Computed values

r2SCAN predicts that AuAl<sub>36</sub>B<sub>11</sub>N<sub>48</sub> in P1, No. 1 has a formation energy of -1.29 eV per atom.